Computed values

Tl2PtCl5Br (space group I4mm, #107); LDA (remark: doubtful: it includes the strain energy of another functional's geometry); ΔEf -0.9 eV atom⁻¹
LiZrAu4 (space group F-43m, #216); MACE-MPA-0 (machine-learned potential); ΔEf -0.2 eV atom⁻¹
Ti6NO2 (space group P-31m, #162); PBEsol; ΔEf -1.8 eV atom⁻¹
Cd2ZnSeTe2 (space group Cmc21); HSE06; ΔEf -0.7 eV atom⁻¹
PdIn3 (space group Cmcm, #63); r²SCAN; ΔEf -0.3 eV atom⁻¹
PtNiCu2Al6 (space group Cm, #8); PBEsol; ΔEf -0.5 eV atom⁻¹
Ag2Cu3AuI8 (space group C2, #5); PBEsol; ΔEf -0.3 eV atom⁻¹
Ti3Fe4Ga (space group P4/mmm); MACE-MPA-0 (machine-learned potential); ΔEf -0.4 eV atom⁻¹